PBEsol run on Al3 As1 Sb2 in I-4m2, -3% uniaxial strain along [001] finished: calculated bandgap energy = 0.8 eV
HSE06 run on Rb1 S2 Y1 in P6_3/mmc, +1.5% biaxial strain in the (10-10) plane finished: unit-cell edge length c = 15.54 Å, crystal density = 3.547 g/cm³, ⟨d_NN⟩ = 2.911 Å, distance from sulfur to the closest atom in its first coordination shell = 2.762 Å, maximum distance from S to its first-shell neighbors = 2.785 Å, relative change in the (10-10) interplanar spacing = -0.837 %